Calculated properties

When a substitutional Bi impurity at the Si site in 4H-carborundum (4H polytype, hexagonal (h) Si site, charge +1, no free-carrier scattering, 1e20 defects/cm³) is calculated with r²SCAN + T-matrix and Boltzmann transport (remark: this method missed its lab check on dopants that give free carriers; the defect's scattering is probably a little low), the 300 K lattice thermal conductivity k_⊥c is 140 W/(m·K) and the κ_L ∥ c at 300 K is 123 W/(m·K).